Simulation summary

We ran vdW-DF-cx on WMoSi4 (Fddd) and found that its N(E) within ~0.4 eV of EF is 0.119 states/eV per atom.

We ran DFT-PBEsol on an indium dopant on a bismuth site in rhombohedral intermetallic Au4SnBi (R3) (1 out of 4) and found that its N(E) within ~0.4 eV of EF is 0.337 states/eV per atom.

We ran PBE+D3(BJ) on 1T-iridium ditelluride and found that its N(E) within ~0.4 eV of EF is 0.530 states/eV per atom.

When a neutral native sodium interstitial in monoclinic intermetallic NaSn2 (C2/m) (supercell of 24 atoms) is calculated with r2SCAN+SOC, the N(E) within ~0.4 eV of EF is 0.188 states/eV per atom.